Simulation summary

cubic Sc2CoGa (space group Fm-3m, No. 225), (110) slab, 4.5 Å thick layer
functional: HSE06
remark: not the ground state; doubtful: it includes the strain energy of another functional's geometry
surface energy γ: 1.75 J/m2

rhombohedral La2Al2Se (space group R-3m, No. 166)
functional: SevenNet-0 (machine-learned potential)
average volume per atom: 27.1 Å³ per atom

MnAl (space group P4/mmm), Bi substituting for Mn, 25% Bi
functional: GGA-PBEsol
unit cell dimension a: 2.810 Å
lattice parameter c: 3.903 Å
doped-site bond distance d_avg, averaged over the 12 nearest neighbours: 2.793 Å
relative change in mean atomic volume: 20.95 %

Cs2LaAgI6, (10-10)-oriented slab, ~7 Å thick, outermost I replaced by Br
functional: GGA-PBEsol
conduction band minimum below the vacuum level: 2.28 eV

VCdI4, nanosheet
functional: HSEsol
conduction band minimum below the vacuum level: 3.98 eV

monoclinic Ni6Au2Sn7Pb5 (space group Pm, No. 6)
functional: PET-OMat-S (machine-learned potential)
formation enthalpy: -0.08 eV per atom

orthorhombic Mg4BiSbP2O12 (space group Amm2, No. 38)
functional: MACE-MPA-0 (machine-learned potential)
polycrystalline shear wave velocity: 2.923 km/s
ΘD (elastic): 416.9 K

Ca2AgAuAs2 (space group P-6m2), (11-20) surface, 6.6 Å film
functional: LDA
remark: doubtful: it includes the strain energy of another functional's geometry
surface energy γ: 1.13 J/m2

tetragonal Ru3RhAl4 (space group I4/mmm, No. 139), (100) slab, 4.2 Å thick layer
functional: r2SCAN+D3(BJ)
DOS near EF (about ±0.2 eV): 1.042 states/eV per atom

CsYCdBr6 (space group P312)
functional: HSE06
remark: doubtful
reciprocal of the direction-averaged inverse hole effective mass: 5.035 m₀

AuAg8 (space group I4/mmm), (100) surface, 17.2 Å film
functional: HSE06
DOS near EF (about ±0.2 eV): 0.283 states/eV per atom

tetragonal Hf5RuRh4 (space group P4/mmm, No. 123), (110) slab, 7.0 Å thick layer
functional: HSE06
remark: doubtful: it includes the strain energy of another functional's geometry
surface energy γ: 1.70 J/m2

Heusler TaCo2Al
functional: GGA-PBEsol
average volume per atom: 12.8 Å³ per atom

tetragonal HfTi2In (space group P4/mmm, No. 123), Zn_{In}, sublattice concentration 1/8
functional: r²SCAN
substitution energy E_sub: 0.38 eV

hexagonal U2ReAl3 (space group P63/mmc, No. 194)
functional: SevenNet-0 (machine-learned potential)
Γ-point frequency of the computational cell's topmost phonon branch: 401.5 cm⁻¹

tetragonal Au2AgSn (space group P4/mmm, No. 123), Pt_{Ag}, sublattice concentration 1/8
functional: MACE-MPA-0 (machine-learned potential)
substitution energy E_sub: -0.09 eV